Computed values

Within DFT (PBEsol), Ca1 Ni2 Si1 in R-3m, #166 is found to have a K0 of 89 GPa.